With r2SCAN with spin-orbit coupling, we obtain for Ca2OsH6 [Fm-3m] a valence-band-edge valley splitting calculated with r²SCAN of 0.000 meV.